formula & space group & system & functional & remark & result \\
\hline
In atom occupying an W site in amorphous W$_{2}$C & - & arithmetic mean over sites & r²SCAN & a learned potential made the glass & atoms-in-molecules (AIM) charge on In 0.50 e; Bader volume of In 15.4 Å^3; local moment on the In atom 0 μB; nearest-neighbour distance from In 2.38 Å \\
fluorinated bixbyite In$_{2}$O$_{3}$(111) slab with 3.4 bridge-site F atoms per nm² of surface & - & surface In atom (bonded to 5 O, and to 2 O of the adsorbate; 1.5 Å below the adsorbate-free surface's top heavy atom) beside reacted hexafluoroacetylacetone (enol) (split into C5HF6O2 (on In) and H (on O)), 0.56 nm⁻² coverage & r2SCAN on r2SCAN+rVV10 geometries & other products may be lower & Bader effective charge of indium in the ground state 1.99 e; Bader charge on core-ionised In, counting the hole's positive charge 2.41 e \\
distorted form of the adsorbate-free c-TaN(100) surface & - & In atom (in Cl2In; bonded to 2 Cl, and to Ta of the surface) of reacted InCl3 (split into Cl2In (on Ta) and Cl (on Ta)), 0.65 nm⁻² coverage & r2SCAN on r2SCAN+rVV10 geometries & the thin slab distorts; the surface is metastable, as it has a lower form; other products may be lower & Bader effective charge of indium in the ground state 0.65 e; Bader charge on core-ionised In, counting the hole's positive charge 0.69 e; increase in the adsorbate's Bader electron population with the core hole (an overestimate of the charge transfer) 0.93 \\
VN & P-6m2 & added In atom, having taken the site of one V, which it pushed off & r²SCAN & a structure wasn't relaxed in its final electronic state & partial charge on indium from Bader analysis 1.40 e; atomic magnetic moment of indium 0.02 μB; Ω$_{rel}$ 27.1 Å^3; minimum In-N distance 2.17 Å; minimum In-V distance 2.50 Å \\